{"compound": "UIrSi", "space_group": "Pnma", "system": "neutral He interstitial, 24-atom cell, from the pure elements", "method": "r2SCAN", "remark": "doubtful: it includes the strain energy of another functional's geometry", "defect formation enthalpy ΔH_f [eV]": 2.1}
{"compound": "Si7C4Ge3", "space_group": "P1", "system": "neutral Si vacancy (site 2 of 7), 28-atom cell, from the pure elements", "method": "PBEsol", "defect formation enthalpy ΔH_f [eV]": 0.3}
{"compound": "SnHgCuAgTe₄", "space_group": "#82", "system": "V_Sn×, 32-atom cell, from the pure elements", "method": "r2SCAN", "defect formation enthalpy ΔH_f [eV]": 2.3}
{"compound": "Zr₈N₂O", "space_group": "#12", "system": "V_Zr× (12-fold site), 33-atom cell, from the pure elements", "method": "r2SCAN", "defect formation enthalpy ΔH_f [eV]": 2.8}
{"compound": "Rh₆HfSb", "space_group": "#123", "system": "V_Sb×, 32-atom cell, from the pure elements", "method": "optB86b-vdW", "remark": "doubtful: it includes the strain energy of another functional's geometry", "defect formation enthalpy ΔH_f [eV]": 3.7}
{"compound": "AlGa₇As₈", "space_group": "#8", "system": "As_Ga× (site 3 of 7), 48-atom cell, from the pure elements", "method": "PBEsol", "defect formation enthalpy ΔH_f [eV]": 2.1}
{"compound": "AgCs₂As", "space_group": "#63", "system": "Csᵢ×, 32-atom cell, from the pure elements", "method": "r2SCAN", "remark": "doubtful", "defect formation enthalpy ΔH_f [eV]": 2.4}
{"compound": "Sn₂La₉Mg", "space_group": "#123", "system": "Mg_La× (site 2 of 4), 24-atom cell, from the pure elements", "method": "HSE06", "remark": "doubtful: it includes the strain energy of another functional's geometry", "defect formation enthalpy ΔH_f [eV]": 0.4}